DFT results

According to r2SCAN meta-GGA, Pd2Cu2InSn (I4mm) has a lattice constant a of 3.795 Å, a lattice constant c of 13.83 Å, a density of 9.559 g/cm³ and a mean distance to the nearest neighbour of 2.649 Å.